Calculated properties

With r²SCAN, we obtain for CaAgBi (space group P63mc) a V/N of 27 Å³ per atom.

With r²SCAN, we obtain for RbYSe2 (space group #166) a V/N of 31 Å³ per atom.